Calculations on interstitial O solute at the 48.9° asymmetric Σ51 GB, (1 -4 0)/(-10 -2 7), in bcc Mo (rank 23 among 121 sites, lowest MLIP energy first, solute density 0.81 nm⁻²) with r²SCAN yield a min. O-Mo interatomic distance, d_min of 2.00 Å, a Bader charge on the oxygen solute of -1.24 e and a volume of the Voronoi polyhedron around the O solute of 11.7 Å³.